At the DFT-r2SCAN level, a two-dimensional structure of Ge₂S₃Se shows a unit-cell edge length a of 3.465 Å, a b of 5.993 Å, an avg. NN distance r_NN of 2.427 Å and a vertical height h between the lowest and highest atoms of 2.900 Å.